According to PBEsol+DMFT, a (110)-oriented surface of CoRhMnSi (space group No. 216) (4.1 Å slab) has a largest screened d-shell local moment in the paramagnetic phase of 3.898 μ_B and a largest instantaneous d-shell magnetic moment of 3.998 μ_B. At the PBEsol+DMFT level, the $\mathrm{W_{Nb}}$ defect in NiCo$_{4}$Nb (space group No. 216) (1 in every 4 substituted) shows a largest screened d-shell local moment in the paramagnetic phase of 0.508 μ_B and a largest instantaneous d-shell magnetic moment of 1.754 μ_B. According to PBEsol+DMFT, the $\mathrm{B_{i}}^{0}$ defect in Sn$_{4}$CrSe$_{8}$ (space group No. 166) (cell size N$_{atoms}$ = 26) has a largest screened d-shell local moment in the paramagnetic phase of 3.566 μ_B and a largest instantaneous d-shell magnetic moment of 3.757 μ_B. According to PBEsol+DMFT, the $\mathrm{Va_{Fe}}^{0}$ defect in Ni$_{7}$Fe$_{2}$ (space group No. 162) (cell size N$_{atoms}$ = 27) has a largest screened d-shell local moment in the paramagnetic phase of 2.604 μ_B and a largest instantaneous d-shell magnetic moment of 2.808 μ_B. At the PBEsol+DMFT level, the $\mathrm{Ta_{Mo}}$ defect in A15 IrMo$_{3}$ (dopant: Ta, 16.7%) shows a largest screened d-shell local moment in the paramagnetic phase of 0.143 μ_B and a largest instantaneous d-shell magnetic moment of 1.771 μ_B. At the PBEsol+DMFT level, a (110)-oriented surface of Heusler SnPd$_{2}$Er (4.7 Å slab) shows a largest screened d-shell local moment in the paramagnetic phase of 0.012 μ_B, a largest instantaneous d-shell magnetic moment of 0.708 μ_B and a ratio of the quasiparticle effective mass to the band mass of 1.009. According to PBEsol+DMFT, Sr3NiAl3Ge2 (space group P-62m) has a largest screened d-shell local moment in the paramagnetic phase of 0.051 μ_B and a largest instantaneous d-shell magnetic moment of 0.981 μ_B. At the PBEsol+DMFT level, NbRbS$_{3}$ (space group No. 36) shows a largest screened d-shell local moment in the paramagnetic phase of 0.036 μ_B and a largest instantaneous d-shell magnetic moment of 1.643 μ_B.